formula & symmetry & functional & remark & mixing enthalpy with respect to Fm-3m LiCl and Fm-3m LiI [meV atom⁻¹] \\
\hline
ordered LiI0.25Cl0.75 & Pm-3m & PET-OMAD-S (machine-learned potential) & doubtful: the cell and its end members may not have kept one structure & 68.80 \\
ordered LiI0.875Cl0.125 & Fm-3m & DFT-PBEsol & doubtful: the cell and its end members may not have kept one structure & 23.36 \\